First-principles data

BuNH2 adsorbed on diamond(100)-(2×1), with one H on each dimer atom, associative (non-dissociative) adsorption at 0.99 nm⁻² by HSE06-D3//r2SCAN+rVV10 (remark: not checked against measurements) => adsorption energy, negative when adsorption is favourable -0.43 eV
an isolated pair of neutral Pd and In atoms, lowest electronic state found, relative to the separate atoms by scalar-relativistic ωB97M-V (remark: not checked against measurements) => V(r = 0.35 Å) 8713.0 eV, V(r = 0.4 Å) 5997.0 eV, V(r = 0.45 Å) 4323.5 eV, V(r = 0.5 Å) 3213.6 eV, V(r = 0.6 Å) 1834.4 eV, V(r = 0.7 Å) 1048.0 eV
bare Ru(0001) surface, reaction MoO2Cl2 → MoOCl2* + O* at a full inhibitor layer of 3-hexyne (bound by hexyne → C6H9* + ½ H2; 3.2 per nm²), less one molecule per cell,, 1.57 nm² of surface per supercell by r2SCAN+rVV10 (remark: not checked against measurements; from a constrained structure, not a true saddle) => ΔE‡ relative to the separated reactants -1.25 eV, shift of the transition-state energy by the inhibitor, inhibited less uninhibited surface, each at its best site 1.81 eV
P21/c Hf₀.₅Zr₀.₅O₂ with 6.25% of the cations replaced by La, charge-balanced by O vacancies at 1.56% site concentration, -2% biaxial strain relative to the polar phase's (001) plane, lowest-energy orientation for this phase, one Hf₁₅Zr₁₅La₂O₆₃ SQS cell by r2SCAN (remark: not checked against measurements) => smallest of the three pseudocubic lattice parameters 4.976 angstrom, second-longest pseudocubic lattice parameter 5.192 angstrom, maximum pseudocubic lattice parameter 5.392 angstrom
VRh₃ (Pm3̄m) by PBEsol + Boltzmann transport with electron-phonon scattering (remark: the same calculation in r2SCAN missed its lab check on Hall coefficients for a constant mean free path) => weak-field ordinary Hall coefficient at 295 K 3.34 ×10⁻¹⁰ m³/C, 295 K carrier Hall mobility (phonon scattering only) 33 cm² V⁻¹ s⁻¹
wurtzite AlN with Sc on 16.7% of the cation sites, (0001) film at -1% biaxial strain, one quasi-random Al40Sc8N48 cell, uniform polarization reversal through the layered hexagonal structure by HSE06 on r2SCAN+rVV10 geometries => theoretical E_gap (at the transition state) 3.22 eV
loss of one H atom from adsorbed CH₂CHCH₂ to the Cu(111) surface, leaving CH₂CCH₂* and H* by harmonic transition-state theory on rev-vdW-DF2 (remark: this method missed its lab check on barriers) => log10 of the forward rate constant in s⁻¹ at 200 °C -1.8, log10 of the forward rate constant in s⁻¹ at 300 °C 0.9, log10 of the forward rate constant in s⁻¹ at 400 °C 2.7, log₁₀(k_−1/s⁻¹), reverse step, per site with θ = 1 for each reacting adsorbate, T = 300 °C 8.3
the gas-phase dissociative ionization e⁻ + Ta(OH)4 → Ta(OH)3 + OH⁺ + 2 e⁻ by B2GP-PLYP-D3(BJ)//ωB97X-D3(BJ) (remark: not checked against measurements) => thermochemical threshold Eth(0 K) 17.34 eV
reaction of SiH₃N(CH₃)₂ with HI to form SiH₃I and HN(CH₃)₂ in the gas phase by PBE0-D3(BJ)//ωB97X-D3(BJ) => enthalpy of reaction at 298 K -34.3 kJ/mol
gas-phase reaction Si(NHiPr)(OMe)3 → SiH(OMe)3 + HN=CMe2 by ωB97M(2)//PBE0-D3(BJ) (remark: not checked against measurements) => Δ‡H at 298 K (one step) 303.3 kJ/mol
Zr(NEtMe)4 adsorbed on bare Pt(111), associative (non-dissociative) adsorption at 0.60 nm⁻² by r2SCAN+rVV10 => surface deformation energy 0.30 eV, adsorbate distortion energy 3.11 eV, interaction energy between the distorted adsorbate and distorted surface -7.75 eV, ΔEc,nl on adsorption (nonlocal dispersion term) -1.59 eV
otherwise clean Si(001)-(2×1) with a Ge top layer, reaction BCl* → B* + Cl* (decomposition of an adsorbed fragment; the group's Cl moves to a surface Ge atom that is three or more bonds from its site) bridging neighbouring atoms of two dimers in one row (Ge and Ge), slab model with a 2.36 nm² lateral cell by r2SCAN+rVV10 (remark: the surface rearranged as it relaxed) => ZPE correction to the barrier -0.03 eV, zero-point energy correction to the reaction energy -0.01 eV